First-principles data

## BaCaSr₂Zn₂Bi₄ in Cm
GGA-PBEsol results
cell volume per atom: 33 Å3/atom